Formula & Symmetry & Theory & Remark & Debye mean of the sound speeds [km/s] & Highest sound speed in any direction [km/s] & Lowest sound speed in any direction [km/s] & Acoustic impedance of a polycrystal [MRayl] & Least lattice thermal conductivity at 300 K by Cahill's model [W/(m K)] \\
\hline
HfNiBe & Pnma & r²SCAN & metallic, and in good metals electrons carry most of the heat & 2.92 & 5.38 & 1.89 & 50.8 & 0.91 \\
rubidium nickel sulfide RbNi2S2 & #139 & r²SCAN & metallic, and in good metals electrons carry most of the heat & 2.88 & 4.78 & 2.44 & 20.6 & 0.70 \\
HRbTe2V2 & #123 & r²SCAN & - & 2.45 & 4.28 & 2.08 & 18.9 & 0.53 \\
Al2Ba2LaNbO9 & #164 & r²SCAN & - & 4.50 & 7.73 & 3.32 & 45.8 & 1.29 \\
sodium zinc arsenide NaZnAs & #129 & r2SCAN+rVV10 & - & 2.65 & 4.88 & 1.86 & 19.2 & 0.65 \\
cesium zinc borate fluoride & #155 & r2SCAN+rVV10 & - & 1.79 & 5.64 & 1.27 & 14.4 & 0.62 \\
RbZr2HTe2 & P4/mmm & r²SCAN & metallic, and in good metals electrons carry most of the heat & 2.28 & 4.43 & 1.79 & 19.5 & 0.47 \\
SrRh2As2 & P3221 & r²SCAN & metallic, and in good metals electrons carry most of the heat & 2.58 & 4.93 & 1.91 & 33.3 & 0.64 \\
GdPd2In & Fm-3m & GGA-PBE & metallic, and in good metals electrons carry most of the heat & 1.77 & 3.63 & 1.52 & 36.2 & 0.49 \\
rubidium osmium oxide Rb2OsO4 & #189 & r²SCAN & - & 2.15 & 6.25 & 1.46 & 21.7 & 0.62 \\
nickel titanium sulfide NiTiS2 & #156 & GGA-PBEsol & metallic, and in good metals electrons carry most of the heat & 4.00 & 7.16 & 3.06 & 32.2 & 1.07 \\
Zr3Pd2CuGa3 intermetallic & #189 & r²SCAN & metallic, and in good metals electrons carry most of the heat & 2.73 & 5.50 & 1.62 & 40.9 & 0.74 \\